First-principles data

the dissociation of adsorbed CH₃CH₂I into adsorbed CH₃CHI and H on Cl-precovered Ir(111) (7.8 Cl atoms per nm²) (surface cell area 1.03 nm²) was studied in rev-vdW-DF2 (remark: not checked against measurements; the search may have missed a lower arrangement of the layer), where its reaction energy (each species adsorbed separately) equals 0.71 eV.